Simulation summary

r²SCAN+rVV10 predicts that maslovite (PtBiTe) has an interband ε2 at 3 eV of 17 and an interband ε2 at 5 eV of 7.9.